DFT results

Q: What does r2SCAN give for orthorhombic SnSrGeO$_{5}$ (Pbam)?
A: The crystal density is 5.83 g/cm³ and the cohesive energy E$_{c}$ is 5.13 eV/atom.

Task: estimate the r2SCAN result for tetragonal PtNi$_{4}$Co$_{4}$ (I4/mmm).
Answer: crystal density 10.95 g/cm³, energy above the lowest-energy combination of other phases 34 meV atom⁻¹, cohesive energy E$_{c}$ 4.83 eV/atom and DOS at the Fermi level 0.89 per eV per atom

Task: estimate the r2SCAN+rVV10 result for orthorhombic In$_{2}$GeTe$_{4}$ (Cmc2$_{1}$).
Answer: crystal density 5.56 g/cm³, energy above the lowest-energy combination of other phases 70 meV atom⁻¹ and cohesive energy E$_{c}$ 3.02 eV/atom

Q: What does r2SCAN give for monoclinic FeZnSr$_{4}$N$_{4}$ (C2/m)?
A: The crystal density is 4.34 g/cm³ and the cohesive energy E$_{c}$ is 3.96 eV/atom.

Q: What does r2SCAN+rVV10 give for tetragonal CuGe$_{2}$Sb$_{2}$ (I4$_{1}$/amd)?
A: The crystal density is 5.89 g/cm³, the energy above the lowest-energy combination of other phases is 85 meV atom⁻¹, the cohesive energy E$_{c}$ is 3.48 eV/atom and the DOS at the Fermi level is 0.23 per eV per atom.

Task: estimate the r2SCAN result for BaSrY2S5 (Pnma).
Answer: crystal density 3.93 g/cm³, energy above the lowest-energy combination of other phases 58 meV atom⁻¹ and cohesive energy E$_{c}$ 5.41 eV/atom

Task: estimate the r2SCAN result for triclinic GaSc$_{3}$O$_{4}$ (P-1).
Answer: crystal density 4.34 g/cm³, energy above the lowest-energy combination of other phases 87 meV atom⁻¹, cohesive energy E$_{c}$ 6.50 eV/atom and DOS at the Fermi level 0.07 per eV per atom

Task: estimate the r2SCAN result for triclinic Ga$_{3}$CuO$_{6}$ (P-1).
Answer: crystal density 5.87 g/cm³, energy above the lowest-energy combination of other phases 42 meV atom⁻¹ and cohesive energy E$_{c}$ 4.63 eV/atom